{"formula": "SnSe9", "sg": "#5", "xc": "PBE", "formation energy per atom [eV per atom]": -0.04}
{"formula": "Fe6GaGe", "sg": "#225", "xc": "r2SCAN", "total magnetic moment per atom [μ_B/atom]": 1.87}
{"formula": "SiICl", "sg": "#2", "xc": "rev-vdW-DF2", "volume per atom [Å3/atom]": 31.4}
{"formula": "Si5O8Br4", "sg": "#82", "xc": "HSE06", "calculated minimum direct band gap [eV]": 6.54}